Simulation summary

Q: What does r²SCAN give for Ga2(TeO3)3·3H2O (R3c, no. 161)?
A: The hull distance is 15 meV atom⁻¹, the cohesive energy per atom is 3.91 eV per atom, the calculated density is 4.67 g/cm^3 and the DFT+SOC formation energy is -1.268 eV per atom.

Q: What does r2SCAN+rVV10 give for V2CTe2 (R-3m, no. 166)?
A: The L* is 72, the color coordinate a* is 12, the CIELAB yellow-blue coordinate b* is -4 and the CIE 1976 a,b chroma is 13.

Q: What does r2SCAN with spin–orbit coupling give for C9H6O8Pb2 (P-1, no. 2)?
A: The spin-orbit-induced spin splitting in the valence band is 0.00 meV, the coefficient α of the SOC-induced valence-band spin splitting is 0.00 eV Å, the spin splitting of the conduction band is 0.00 meV and the conduction band spin splitting parameter αc is 0.00 eV Å.

Q: What does r2SCAN+rVV10 give for InAlSnF6 (Cm, no. 8)?
A: The hole DOS mass mdh is 9.6 m_e, the NV (300 K) is 7.5e+20 cm^-3 and the energy separation between the two highest valence bands is 1.06 eV.

Task: estimate the r²SCAN result for LiTaO3 (R-3c, no. 167).
Answer: mean Bader charge on lithium atoms 0.91 e, mean Bader charge on tantalum atoms 3.07 e and mean Bader charge on oxygen atoms -1.33 e

Q: What does r²SCAN give for TiTa2Te4 (C2/m, no. 12)?
A: The main component Vzz of the EFG tensor at Ti is -2.16 ×10²¹ V/m², the asymmetry parameter of the electric field gradient at Ti is 0.89, the magnitude of CQ(Ti) is 12.9 MHz, the highest ν_NQR(Ti) is 2.54 MHz, the main component Vzz of the EFG tensor at Ta is -4.80 ×10²¹ V/m² and the asymmetry parameter of the electric field gradient at Ta is 0.99.

Q: What does r2SCAN shifted to the HSE06 gap give for Rb3AmO4 (P2/c)?
A: The n∞ is 1.99, the high-frequency dielectric constant ε∞ is 3.96, the refractive index at 589 nm is 2.42, the long-wavelength refractive-index anisotropy is 0.289, the birefringence Δn at 589 nm is 1.019 and the direct-transition absorption onset at α = 1 × 10⁴ cm⁻¹ is 2.21 eV.

Q: What does r²SCAN give for SrPdAl2 (Cmcm, no. 63)?
A: The shear modulus of elasticity is 34.6 GPa, the Young's modulus E is 86.3 GPa, the transverse contraction ratio is 0.25, the calculated density is 4.57 g/cm^3, the hydrostatic bulk modulus is 54.2 GPa and the universal anisotropy factor AU is 0.66.